Mg2Al4ZrSiN8 [P1] / r2SCAN / net magnetic moment μ: 0.00 Bohr magnetons per atom
lead palladium selenide (PbPdSe) [P2_13] / r2SCAN / atomic volume: 22.4 Å3/atom
NiNb2N4 [P1] / r2SCAN / site magnetic moment (max.): 1.38 Bohr magnetons / saturation magnetic polarisation Js: 0.00 T / min(E_non-FM) − EFM: -165 meV per magnetic atom
Cu2Sb-type manganese aluminum germanide [P4/nmm] / r2SCAN / shear modulus of elasticity: 72 GPa / Young's modulus (Y): 177 GPa
Al2O3 [Cc] / r2SCAN / net magnetic moment μ: 0.00 Bohr magnetons per atom
Ag2HgSiTeS3 [Cm] / r²SCAN+rVV10 / shear modulus of elasticity: 15 GPa / Young's modulus (Y): 42 GPa
KFeB3As [I4/mmm], (001) surface / r2SCAN / surface formation energy: 0.99 J/m^2
strontium hafnium sulfide (SrHfS4) [P2_1] / r²SCAN+rVV10 / shear modulus of elasticity: 34 GPa / Young's modulus (Y): 88 GPa